1. initially clean Rh(111) after adsorption of 16.1 N atoms per nm², removal of one surface atom as Rh(g), simulation cell with a 0.75 nm² cross-section parallel to the surface: r2SCAN+rVV10 (remark: not checked against measurements; a rebuilt layer, which a real surface needn't reach; an upper bound; r2SCAN+rVV10's magnetism here may be an artefact) energy of removal at the most favourable site found, using surface ligands where any are needed 6.72 eV